| Formula | Symmetry | Functional | Result |
|---|---|---|---|
| C₁₆H₁₄O₆Zn | P2₁ | r2SCAN+rVV10 | average net Bader charge per Zn atom 1.40 e; average net Bader charge per H atom 0.15 e; average net Bader charge per C atom 0.25 e; average net Bader charge per O atom -1.25 e |
| Zr-V-Ru compound Zr₂V₃Ru | P6₃/mmc | DFT-r2SCAN | average net Bader charge per Zr atom 1.20 e; average net Bader charge per V atom -0.06 e; average net Bader charge per Ru atom -2.23 e |
| Ni3Pt4Al2 | C2/m | DFT-r2SCAN | average net Bader charge per Ni atom 0.11 e; average net Bader charge per Pt atom -1.16 e; average net Bader charge per Al atom 2.16 e |
| Rh2TiIn | Fm-3m | DFT-r2SCAN | average net Bader charge per Rh atom -1.00 e; average net Bader charge per Ti atom 1.51 e; average net Bader charge per In atom 0.49 e |
| C₂₈H₂₆CuN₄O₆ | P1̄ | r2SCAN+rVV10 | average net Bader charge per N atom -1.34 e; average net Bader charge per H atom 0.11 e; average net Bader charge per Cu atom 1.14 e; average net Bader charge per C atom 0.31 e; average net Bader charge per O atom -1.24 e |
| barium niobium sulfide Ba₃Nb₂S₇ | I4/mmm | r2SCAN+rVV10 | average net Bader charge per Ba atom 1.52 e; average net Bader charge per Nb atom 1.91 e; average net Bader charge per S atom -1.20 e |
| Mg2NbPd8 | C2/m | DFT-r2SCAN | average net Bader charge per Mg atom 1.59 e; average net Bader charge per Nb atom 1.54 e; average net Bader charge per Pd atom -0.59 e |
| La-Pt-Zn-Al compound La₂Pt₃ZnAl₄ | P4̄m2 | DFT-r2SCAN | average net Bader charge per La atom 1.59 e; average net Bader charge per Pt atom -2.96 e; average net Bader charge per Zn atom -0.74 e; average net Bader charge per Al atom 1.61 e |
| Fe4Ge | P-1 | DFT-r2SCAN | average net Bader charge per Fe atom 0.10 e; average net Bader charge per Ge atom -0.41 e |
| Br1 Cs2 I5 Mo1 | I4mm | r2SCAN+U+rVV10 | average net Bader charge per Cs atom 0.83 e; average net Bader charge per Mo atom 1.30 e; average net Bader charge per I atom -0.46 e; average net Bader charge per Br atom -0.67 e |
| dysprosium copper germanide Dy₂CuGe₆ | Amm2 | DFT-r2SCAN | average net Bader charge per Dy atom 1.54 e; average net Bader charge per Cu atom -0.39 e; average net Bader charge per Ge atom -0.45 e |
| Ti-Pd-In compound Ti₂PdIn | P2₁/m | DFT-r2SCAN | average net Bader charge per Ti atom 1.02 e; average net Bader charge per Pd atom -1.44 e; average net Bader charge per In atom -0.60 e |
| barium strontium gallium germanide BaSr₂Ga₂Ge₂ | Immm | DFT-r2SCAN | average net Bader charge per Ba atom 1.17 e; average net Bader charge per Sr atom 1.34 e; average net Bader charge per Ga atom -0.47 e; average net Bader charge per Ge atom -1.45 e |
| Sc-Ag-In-Ga compound Sc₄AgInGa₂ | R3̄m | DFT-r2SCAN | average net Bader charge per Sc atom 1.43 e; average net Bader charge per Ag atom -1.43 e; average net Bader charge per In atom -1.40 e; average net Bader charge per Ga atom -1.44 e |
| Cl2 Mg2 S1 | P3̄m1 | r2SCAN+rVV10 | average net Bader charge per Mg atom 1.72 e; average net Bader charge per S atom -1.70 e; average net Bader charge per Cl atom -0.87 e |
| lanthanum palladium indium phosphide LaPd₅InP₂ | P4/mmm | DFT-r2SCAN | average net Bader charge per La atom 1.66 e; average net Bader charge per Pd atom -0.30 e; average net Bader charge per In atom 0.76 e; average net Bader charge per P atom -0.46 e |